## clean surface of Al2O3 in the amorphous phase, C atom (in CH3; bonded to 3 H, and to Al of the surface) of reacted InMe3 (split into C2H6In (on O) and CH3 (on Al)), surface concentration Γ = 0.90 nm⁻²
PBEsol ΔSCF on r2SCAN+rVV10 geometries results
remark: its lab check passed, but had no case like this; one small patch, and a learned potential made the glass; other products may be lower
C 1s BE (vs. E_vac of the adsorbate-free surface, one-point calibration to experiment): 289.07 eV

## a-In-Zn-O (cation ratio In:Zn = 2:1), Zn atom (bonded to 4 O at 1.97 to 2.04 Å), quenched structure 8, no defects
r2SCAN results
remark: such values missed their lab check; a learned potential made the glass
⁶⁷Zn quadrupole coupling constant (C_Q): 30.9 MHz
EFG tensor asymmetry: 0.03

## perovskite BaTiO3 with 1 Sc for Ti and 1 interstitial H in 8 formula units, lowest arrangement found, stress-free, space group P1, pseudocubic axes a ≤ b ≤ c
PBEsol on r2SCAN+rVV10 geometries results
remark: not checked against measurements
average Born effective charge of Sc along the a axis: 5.00 e
mean Born effective charge Z*bb of Sc: 5.19 e
average dynamical effective charge of scandium in the c direction: 5.08 e
average Born effective charge of O along the a axis: -2.97 e
mean Born effective charge Z*bb of O: -2.88 e
average dynamical effective charge of oxygen in the c direction: -2.78 e

## interstitial O near the interface of amorphous HfO2 on amorphous InGa3Zn2O8, 6.3 Å into the amorphous InGa3Zn2O8 from interface 1, bonded to 1 Ga + 1 O at charge +1, bonded to 1 Ga + 1 In + 2 Zn at charge -2
r2SCAN results
remark: one site in one model; the glass itself may hold the carrier; the same calculation in HSE06 missed its lab check
(+1/0) charge transition level above the VBM of amorphous InGa3Zn2O8: 0.43 eV

## gas-phase addition of BCl3 to WOF4 to form W(BCl2O)ClF4
PW6B95-D3(BJ)//ωB97X-D3(BJ) results
remark: not checked against measurements
ΔrH(298 K): -58.2 kJ/mol

## the gas-phase dissociative ionization e⁻ + P(SiMe3)Cl2 → PCl2 + SiMe3⁺ + 2 e⁻
PBE0-D3(BJ)//ωB97X-D3(BJ) results
remark: not checked against measurements
thermochemical threshold at 0 K: 9.04 eV

## monoclinic ZrO2, Ni substituting for Zr, charge -1, spin 1/2, about C1 symmetry, nucleus: Zr with 7 O at 2.05 to 2.30 Å, 3.8 Å from the atom with the most spin
PBEsol on HSE06 geometries results
remark: hardly checked against measurements for such a metal; the isotropic part is numerically unsure by about 3 MHz; the isotropic part lacks core polarization
⁹¹Zr isotropic hyperfine coupling constant: 0.85 MHz

## splitting of the germanium–oxygen bond of Ge(OH)3-OSiH3, a cluster mimicking the oxide formed from SiGe, by a water molecule in aqueous solution, 1 extra explicit H2O, pure water with no added etchant, stepwise via adduct
r2SCAN-D4/SMD//B3LYP-D4 results
remark: this method missed its lab check
ΔG‡(25 °C, largest rise from reactants or any earlier minimum): 62.3 kJ/mol
decadic logarithm of the Eyring–Polanyi rate per bond in s⁻¹ at 25 °C in neat water: 1.9

## α-quartz SiO2(10-10) with 7.6 vicinal silanols per nm², after replacing 5.3 OH per nm² by F, reaction OH(surface) + HF(g) → F(surface) + H2O(g), surface unit cell of 1.31 nm²
r2SCAN+rVV10 results
remark: not checked against measurements
coverage-averaged reaction energy, 0 → this coverage: -0.23 eV
avg. reaction energy, initial coverage 2.3 nm⁻², final coverage as stated: -0.24 eV

## NH3-assisted hydrolysis of the Ge–Si bond in the SiGe cluster model Ge(OH)3-SiH3 in aqueous solution, 1 M etchant, 3 more waters treated explicitly, associative channel
ωB97M-V/C-PCM//B3LYP-D4 results
remark: this method missed its lab check; the change with temperature is unreliable; ωB97M-V's barriers for Ge and SiGe are far above those from measured etch rates
log10 of the pseudo-first-order Eyring rate constant per bond in s⁻¹ at 80 °C and 1 mol/L etchant: -6.3

## clean InP(110) surface, reaction In(CH3)3(g) → In(CH3)2* + CH3* (dissociative adsorption; In(CH3)2 goes to the P atom and CH3 to the In atom) at two bonded surface atoms (bare In and bare P), 1.47 nm² surface cell
r2SCAN+rVV10 results
remark: other bonds change too
TS bond length of the new In-P bond: 2.63 Å
TS bond length of the new C-In bond: 2.59 Å
TS bond length of the scissile In-C bond: 2.36 Å

## SiO2 on Si(001), Si atom (bonded to 1 C at 1.86 Å and 3 Si at 2.33 to 2.40 Å; bonded to the added C; 0.7 Å into the Si from the interface) at a Si dangling bond (backed by three Si, a model of the Pb1 centre) with added CH3 (charge 0; 0.5 Å into the amorphous SiO2 from the interface) in a stack
r2SCAN ΔSCF on HSE06 geometries results
remark: atoms' shifts narrowly missed their lab check; one small model of the interface; the frozen core made Si's shifts 12% too large in test molecules
Si 2p binding energy shift with respect to the same atom without the defect: -0.15 eV

## wurtzite AlN (P6_3mc, hexagonal), complex formed by B substituting for Al and Ge substituting for Al, net charge +1 e
r2SCAN results
N Bader charge (one atom, 1.0 Å from the defect center): -2.04 e
N Bader charge (one atom, 2.1 Å from the defect center): -2.14 e
N Bader charge averaged over 2 atoms located 2.2 Å from the center of the defect: -2.34 e
Al Bader charge averaged over 2 atoms located 2.6 Å from the center of the defect: 2.41 e
Bader charge on a single N atom at 3.0 Å from the defect centre, the lower of 2 distinct values there: -2.34 e
average Bader charge of 2 N atoms 3.0 Å from the defect center (higher-valued of 2 types at that distance): -2.14 e

## a-Ga-Zn-O (cation ratio Ga:Zn = 1:1), Ga atom (neighbours O at 1.84, 1.85 and 1.93 Å; H at 1.71 Å; nearest metal Ga at 2.86 Å; 1.71 Å from the defect) at an O vacancy holding two H (charge +2; as one H on metal and a hydroxyl; the missing O was bonded to 2 Ga and 1 Zn; nearest metals Ga at 1.9 Å, Ga at 1.9 Å, Ga at 3.5 Å, Zn at 3.8 Å and Ga at 3.8 Å)
HSE06 on r2SCAN geometries results
remark: such values missed their lab check; a learned potential made the glass; includes a lasting rearrangement of the glass
C_Q(⁷¹Ga): -22.8 MHz
EFG tensor asymmetry: 0.57

## a-Hf0.5Zr0.5O2 on a-SiO2, Hf atom (bonded to 6 O at 1.99 to 2.15 Å; 3.7 Å from the defect's centre; 3.3 Å into the amorphous Hf0.5Zr0.5O2 from the interface) at interstitial H (charge +1; 4.6 Å into the amorphous Hf0.5Zr0.5O2 from the interface) in a stack
r2SCAN ΔSCF on HSE06 geometries results
remark: atoms' shifts narrowly missed their lab check; one small model of the interface; the frozen core made Hf's shifts 21% too large in test molecules
Hf 4f binding energy shift with respect to the same atom without the defect: 0.20 eV

## wurtzite GaN, complex formed by As substituting for N and a Be interstitial defect, charge +2, Cs symmetry, local vibrational mode: the 4th highest of 7, in a phonon gap
r2SCAN results
angle of the mode eigenvector to the crystallographic c axis at the defect's beryllium atom: 9 degrees

## Ge-I, S-vacancy complex, at the measured lattice, charge -1, spin 1/2, about Cs symmetry, nucleus: Ge with 4 Ge at 2.45 to 2.49 Å, 4.33 Å from the atom with the most spin, mean of 2 alike
DD-PBE0 on HSE06 geometries results
remark: probably depends on the cell's size; sensitive to the k-mesh; the isotropic part lacks core polarization
isotropic component of the germanium-73 hyperfine tensor: -7.28 MHz
⁷³Ge anisotropic hf coupling A_aniso (A∥ = A_iso + 2A_aniso): -1.98 MHz

## W(110) (clean surface), surface W atom (bonded to 10 W, and to C of the adsorbate; level with the adsorbate-free surface's top heavy atom; one of 3 alike) beside the adsorbed product of the step AlMe* → Al* + Me* (earlier: AlMe3 monomer dissociates at its bond to Me, then the fragment gives Me to the face), surface concentration Γ = 0.88 nm⁻²
r2SCAN on r2SCAN+rVV10 geometries results
remark: the product may have lower forms
net Bader charge of the tungsten atom in the ground state: 0.20 e
Bader charge on W in the core-hole state, including the charge of the hole: -0.39 e

## Ta(110) (clean surface), surface Ta atom (bonded to H and 10 Ta; level with the adsorbate-free surface's top heavy atom; one of 2 alike) beside reacted SiHCl3 (split into ClSi (on Ta), H (on Ta) and 2 × Cl (on Ta)), surface concentration Γ = 0.81 nm⁻²
r2SCAN on r2SCAN+rVV10 geometries results
remark: other products may be lower
net Bader charge of the tantalum atom in the ground state: 0.09 e
Bader charge on Ta in the core-hole state, including the charge of the hole: -0.60 e
range of initial-state Ta 4f7/2 core-level shifts among like atoms (max − min): 0.17 eV

## ordered Hf0.5Zr0.5O2 (Pc, monoclinic), Fe substituting for Hf, polar orthorhombic phase, Hf and Zr in alternate (001) planes, charge +1, spin 5/2, about C1 symmetry, nucleus: Fe with 6 O at 1.86 to 2.16 Å, part of the defect and with the most spin
r2SCAN on HSE06 geometries results
remark: transition-metal guests' couplings missed their lab check; a lower, rearranged state exists; the orbital term is left out, and may be large
⁵⁷Fe Fermi contact coupling: -9.77 MHz
iron-57 axial hyperfine constant (A∥ − A_iso)/2: 2.59 MHz

## orthorhombic Ni2Si (Pnma, orthorhombic), Na diffusing by the vacancy mechanism, at a Ni lattice site with a paired Ni vacancy, cell axes ordered b < a < c
PBEsol on r2SCAN geometries results
remark: the same calculation in r2SCAN missed its lab check
activation energy of diffusion at a fixed vacancy concentration: 1.26 eV

## cubic GaP (F-43m, cubic), PKA on the P sublattice, 4-fold coordinated by Ga, 144 atoms in the cell, 0 K, knock-on direction ≈3° from [110] and 33° from an outward bond vector, P atom 3.9 Å ahead and 0.2 Å off that line
r2SCAN molecular dynamics results
remark: not checked against measurements
stored energy E_stored of the relaxed displacement damage from a primary knock-on atom of 15.7 eV: 4.31 eV
stored energy E_stored of the relaxed displacement damage from a primary knock-on atom of 17.2 eV: 4.31 eV
stored energy E_stored of the relaxed displacement damage from a primary knock-on atom of 18.8 eV: 7.11 eV
stored energy E_stored of the relaxed displacement damage from a primary knock-on atom of 20.6 eV: 7.40 eV

## NiSi(010) (clean surface, Pnma indexing, b = shortest axis), C atom (bonded to 3 H and B, and to Ni of the surface) of intact adsorbed BMe3, surface concentration Γ = 0.89 nm⁻²
r2SCAN ΔSCF on r2SCAN+rVV10 geometries results
remark: not checked against measurements; the thin slab distorts; the surface is metastable, as it has a lower form
core-level C 1s binding-energy shift (relative to C bonded to 3 H and B in gaseous BMe3, after adding the adsorbate-free surface's work function): -1.10 eV
initial-state part of the C 1s shift (relative to C bonded to 3 H and B in gaseous BMe3, after adding the adsorbate-free surface's work function): 1.68 eV
final-state (screening) part of the C 1s shift (relative to C bonded to 3 H and B in gaseous BMe3, after adding the adsorbate-free surface's work function): -2.78 eV

## interstitial H near the interface of Al2O3 on cation-terminated In0.5Ga0.5As(001), 5.1 Å into the amorphous Al2O3 from interface 1, the upper cation-terminated (001) face of In0.5Ga0.5As against Al2O3, bonded to 1 O at charge +1, bonded to 2 Al at charge -1, Fermi level at the VBM of In0.5Ga0.5As, against H2 molecules
r2SCAN results
remark: one site in one model; includes a wider rearrangement of the stack; not checked against measurements
ΔHf (q = +1): -1.44 eV